{"compound": "ordered Ge0.375Si0.625", "space_group": "I-42m, No. 121", "system": "Ga substituting for Ge (site 1 of 2), substitution level 1/12", "method": "PET-MAD-S 1.6 (machine-learned potential)", "energy of substitution [eV]": 0.2}
{"compound": "tetragonal scheelite BiVO4", "system": "In substituting for vanadium, substitution level 1/4", "method": "DFT (r2SCAN)", "calculated occupied-unoccupied gap [eV]": 0.938}
{"compound": "ordered CdS0.75Te0.25", "space_group": "Pm, No. 6", "system": "neutral Cd vacancy defect (site 2 of 4), 32-atom simulation cell, with respect to the elemental phases", "method": "TM", "remark": "doubtful: it includes the strain energy of another functional's geometry", "E_form [eV]": 3.4}
{"compound": "Mg3Ge2", "space_group": "P4/mbm, No. 127", "method": "DFT (PBEsol)", "electronic DOS in a window of about ±0.4 eV centered on the Fermi energy [states/eV per atom]": 0.298}
{"compound": "CaScZnGa", "space_group": "F-43m, No. 216", "method": "DFT (r2SCAN)", "average volume per atom [Å3/atom]": 21}
{"compound": "K3FeO2", "space_group": "P41212", "system": "N substituting for O, 1 in 8", "method": "hybrid DFT (HSE06)", "calculated occupied-unoccupied gap [eV]": 1.528, "net spin magnetization integrated over the cell [Bohr magnetons]": 11, "maximum atom-resolved spin moment [Bohr magnetons]": 2.941}
{"compound": "K2Na2ThO4", "space_group": "C2/m", "system": "Rb substituting for K, 1 in 6", "method": "hybrid DFT (HSE06)", "energy of substitution [eV]": 0.2}
{"compound": "PdPtSb2", "space_group": "P-3m1, No. 164", "system": "Si substituting for Sb, substitution level 1/18", "method": "HISS", "electronic DOS in a window of about ±0.4 eV centered on the Fermi energy [states/eV per atom]": 0.325}
{"compound": "ZrPd2Zn2", "space_group": "P4/mbm, No. 127", "system": "(101)-oriented surface, film 10.6 angstroms in thickness", "method": "BEEF-vdW", "electronic DOS in a window of about ±0.2 eV centered on the Fermi energy [states/eV per atom]": 0.644}
{"compound": "Hf2CN4", "space_group": "P-3m1", "system": "(10-11) surface, 11.3 Å film", "method": "vdW-DF-C09", "surface formation energy [J/m²]": 1.2}
{"compound": "MgVO3", "space_group": "Cmcm, No. 63", "system": "(010)-oriented surface, film 5.1 angstroms in thickness", "method": "PBEsol+DMFT", "largest local d moment surviving at long times in the paramagnet [Bohr magnetons]": 1.032, "maximum instantaneous local moment of a d shell [Bohr magnetons]": 1.618}
{"compound": "FePtPdCu", "space_group": "I-4m2, No. 119", "system": "Ag substituting for Pd, substitution level 1/8", "method": "DFT (PBEsol)", "energy of substitution [eV]": 0.8}
{"compound": "Ga2Al3As5", "space_group": "Cm", "system": "(010) surface, 8.0 Å film", "method": "HSE03", "conduction band minimum below the vacuum level [eV]": 4.0}
{"compound": "PtPd2Ni5Si4", "space_group": "Pm", "system": "Ga substituting for Si (next to 5 Ni, 2 Pd and 2 Pt), 1 in 8", "method": "SOGGA11", "electronic DOS in a window of about ±0.4 eV centered on the Fermi energy [states/eV per atom]": 0.309}
{"compound": "Zn2Ge3O8", "system": "film, in (100) orientation,, slab thickness of about 10 Å, indexed in the ordered cell, Zn atoms nearest the surface replaced with Cd", "method": "HSE12s", "conduction band minimum below the vacuum level [eV]": 2.3}
{"compound": "MgMoFe4", "space_group": "F-43m", "method": "r²SCAN+rVV10", "remark": "doubtful", "electronic DOS in a window of about ±0.4 eV centered on the Fermi energy [states/eV per atom]": 0.651, "spin polarization near the Fermi level [%]": 21.22, "maximum atom-resolved spin moment [Bohr magnetons]": 2.491}